{"compound": "m-hafnium oxide", "system": "Hf monovacancy (VHf), charge +1, spin 1/2, about C1 symmetry, nucleus: O with 3 Hf at 2.10 to 2.22 Å and 1 O at 2.19 Å, with the most spin", "method": "PBEsol on HSE06 geometries", "remark": "a lower, rearranged state exists; the state is in doubt", "isotropic hyperfine interaction with the oxygen-17 nucleus [MHz]": -19.5, "¹⁷O axial hyperfine parameter b with A∥ = a + 2b [MHz]": -80.5, "¹⁷O NQCC [MHz]": -7.51, "spin density integrated over the atom's Voronoi cell [electrons]": 0.522}
{"compound": "alpha-quartz silica", "space_group": "P3₂21", "system": "pair made of the H interstitial and the H interstitial (Hᵢ–Hᵢ), charge -1, spin 1/2, about C2 symmetry, nucleus: O with 2 Si at 1.60 to 1.61 Å, 2.4 Å from the atom with the most spin, mean of 2 alike", "method": "PBEsol on HSE06 geometries", "remark": "this charge is never the stable one", "isotropic hyperfine interaction with the oxygen-17 nucleus [MHz]": -11.7, "¹⁷O axial hyperfine parameter b with A∥ = a + 2b [MHz]": -1.49, "¹⁷O NQCC [MHz]": -5.29, "spin density integrated over the atom's Voronoi cell [electrons]": 0.010}